According to r2SCAN meta-GGA, trigonal Cu2PbRb3F9 in #164 has an on-site magnetic moment m_Cu of 0.74 Bohr magnetons. At the r2SCAN meta-GGA level, monoclinic Be2CuBaF8 in #12 shows an on-site magnetic moment m_Cu of 0.80 Bohr magnetons. According to r2SCAN meta-GGA, orthorhombic VAg2SrS4 in #23 has an on-site magnetic moment m_V of 1.06 Bohr magnetons and an on-site magnetic moment m_S of -0.04 Bohr magnetons. At the r2SCAN meta-GGA level, AgGa2S4 in P-42m shows an on-site magnetic moment m_Ag of 0.05 Bohr magnetons and an on-site magnetic moment m_S of 0.06 Bohr magnetons. According to r2SCAN meta-GGA, HfCoRu2C in P4/mmm has an on-site magnetic moment m_Hf of -0.09 Bohr magnetons, an on-site magnetic moment m_Co of 1.06 Bohr magnetons and an on-site magnetic moment m_Ru of 0.15 Bohr magnetons. According to r2SCAN+rVV10, hexagonal Bi3CuY5 in #189 has an on-site magnetic moment m_Cu of 0.05 Bohr magnetons. According to r2SCAN meta-GGA, tetragonal Ni5Co4 in #139 has an on-site magnetic moment m_Co of 1.98 Bohr magnetons. At the r2SCAN meta-GGA level, cubic Fe4WMg in #216 shows an on-site magnetic moment m_Mg of -0.10 Bohr magnetons, an on-site magnetic moment m_W of -1.01 Bohr magnetons and an on-site magnetic moment m_Fe of 2.39 Bohr magnetons. At the r2SCAN+rVV10 level, trigonal NpInMgCl6 in #163 shows an on-site magnetic moment m_Np of 3.68 Bohr magnetons. According to r2SCAN meta-GGA, hexagonal MnHf6Se2 in #189 has an on-site magnetic moment m_Mn of 2.07 Bohr magnetons. According to r2SCAN meta-GGA, Y2ScMg6 in P6/mmm has an on-site magnetic moment m_Sc of 0.09 Bohr magnetons. At the r2SCAN meta-GGA level, cubic Ni6Y12Ca in #204 shows an on-site magnetic moment m_Ca of 0.12 Bohr magnetons. According to r2SCAN meta-GGA, orthorhombic Sn2Co2Hf in #59 has an on-site magnetic moment m_Hf of -0.06 Bohr magnetons. According to r2SCAN meta-GGA, monoclinic AmCrOS2 in #12 has an on-site magnetic moment m_Am of 5.43 Bohr magnetons and an on-site magnetic moment m_O of -0.03 Bohr magnetons. At the r2SCAN+U+rVV10 level, monoclinic MnPb2NaCl8 in #10 shows an on-site magnetic moment m_Pb of -0.04 Bohr magnetons and an on-site magnetic moment m_Mn of 4.19 Bohr magnetons. At the r2SCAN+U level, trigonal RhNiCsF6 in #149 shows an on-site magnetic moment m_Ni of 1.75 Bohr magnetons. According to r2SCAN+rVV10, CsCeHgBr6 in P312 has an on-site magnetic moment m_Ce of 1.01 Bohr magnetons. At the r2SCAN meta-GGA level, MnV2Te4 in C2/m shows an on-site magnetic moment m_Mn of 4.30 Bohr magnetons and an on-site magnetic moment m_V of 2.23 Bohr magnetons. According to r2SCAN meta-GGA, Ni2FeS4 in Fd-3m has an on-site magnetic moment m_Ni of -0.86 Bohr magnetons and an on-site magnetic moment m_Fe of 3.18 Bohr magnetons. At the r2SCAN+U level, FeCr3(PO4)6 in P1 shows an on-site magnetic moment m_Fe of 3.96 Bohr magnetons. According to r2SCAN meta-GGA, monoclinic GaCo4Fe in #12 has an on-site magnetic moment m_Fe of 3.01 Bohr magnetons and an on-site magnetic moment m_Ga of -0.06 Bohr magnetons. According to r2SCAN+rVV10, Na2PuSbSe4 in P2/m has an on-site magnetic moment m_Pu of 4.82 Bohr magnetons. At the r2SCAN meta-GGA level, tetragonal Al3InSc12 in #123 shows an on-site magnetic moment m_In of -0.07 Bohr magnetons. According to r2SCAN+U, tetragonal CeLiF4 in #88 has an on-site magnetic moment m_Ce of 0.95 Bohr magnetons. At the r2SCAN+U level, rhombohedral FeTi3V2P6O24 in #146 shows an on-site magnetic moment m_Fe of 3.47 Bohr magnetons. At the r2SCAN+U+rVV10 level, CsBiCuCl6 in C2 shows an on-site magnetic moment m_Cu of 0.61 Bohr magnetons. According to r2SCAN+U, monoclinic CrYO4 in #14 has an on-site magnetic moment m_Cr of 0.78 Bohr magnetons. According to r2SCAN meta-GGA, orthorhombic Ru2NiSc6 in #69 has an on-site magnetic moment m_Ni of 0.70 Bohr magnetons and an on-site magnetic moment m_Ru of 0.16 Bohr magnetons. According to r2SCAN meta-GGA, orthorhombic AmBe2Si2O7 in #31 has an on-site magnetic moment m_Am of 6.45 Bohr magnetons. According to r2SCAN+U, tetragonal VZnMg30O32 in #123 has an on-site magnetic moment m_V of 2.22 Bohr magnetons. According to r2SCAN meta-GGA, cubic Cr2InSe4 in #227 has an on-site magnetic moment m_In of 0.06 Bohr magnetons, an on-site magnetic moment m_Cr of 3.25 Bohr magnetons and an on-site magnetic moment m_Se of -0.10 Bohr magnetons. At the r2SCAN meta-GGA level, orthorhombic RuCoGd in #74 shows an on-site magnetic moment m_Gd of 7.29 Bohr magnetons, an on-site magnetic moment m_Co of -1.83 Bohr magnetons and an on-site magnetic moment m_Ru of -0.92 Bohr magnetons.